DFT results

PBEsol+SOC predicts that Gd2Ni8SiGe (Immm) has a net magnetic moment μ of 1.17 μB per atom.

N12 predicts that substitutional Y on the Hf site (YHf) in 1T-HfTe2 (P-3m1) (1/9 substitution) (remark: doubtful: it includes the strain energy of another functional's geometry) has a substitution energy of -0.48 eV.

GAM predicts that a neutral vacant Se site (VSe) (site 1 of 2) in Sn5GeSe6 (C2/m) (36-site supercell, all Δμ = 0 relative to the elemental phases) (remark: doubtful: it includes the strain energy of another functional's geometry) has a formation energy E_f of 1.28 eV.

HSE06 gives a neutral H interstitial defect (H_i) in SrMg2Pd (Cmcm) (32 atoms/cell) an electronic density of states near the Fermi level (within about 0.4 eV) of 0.455 states/eV per atom.